First-principles data

At the rev-vdW-DF2 level, HCO adsorbed on Ir(211) precovered with 1.6 (Cp) per nm² (1.82 nm² cell) shows a shortest bond from adsorbate C to surface Ir of 1.94 Å, a shortest bond from adsorbate O to surface Ir of 2.12 Å, a C-H bond length within the adsorbate of 1.11 Å and a C-O bond length within the adsorbate of 1.28 Å.